* Cu(001)/P4mm-PbZr0.5Ti0.5O3(001)/Cu(001) junction in short circuit, 16 cation planes thick, ending in (Zr,Ti)O2 below and PbO above, ordered alloy, fcc Cu strained to fit the film, single domain, polarized toward the top interface, planes counted from the interface that the polarization points away from: r2SCAN+rVV10 (remark: not checked against measurements) out-of-plane polar cation–anion displacement in cation layer 13 0.35 angstrom, out-of-plane polar cation–anion displacement in cation layer 14 0.45 angstrom, out-of-plane polar cation–anion displacement in cation layer 15 0.35 angstrom, out-of-plane polar cation–anion displacement in cation layer 16 0.56 angstrom